Calculated properties

When (2,4-dimethylpentadienyl)(ethylcyclopentadienyl)ruthenium adsorbed on a full inhibitor layer of butylphosphonic acid (bound by BuPO3H2 + OH* → PC4H10O3* + H2O; 0.7 per nm²) on methylated amorphous SiO₂ as a model for SiOCH, with 2.8 Si–CH₃ nm⁻² and 1.4 OH nm⁻² (1.45 nm² cell) is calculated with transition-state theory on HSE06-D3(BJ)//r2SCAN+rVV10 (remark: not checked against measurements; one patch of a glass that a learned potential made; the slab may have a lower form; with estimated vibrations), the Arrhenius activation energy of molecular desorption (250 °C) is 0.85 eV, the log10 of the rate constant of molecular desorption in s⁻¹ (150 °C) is 8.7, the log10 of the rate constant of molecular desorption in s⁻¹ (250 °C) is 10.7 and the log10 of the rate constant of molecular desorption in s⁻¹ (350 °C) is 12.0.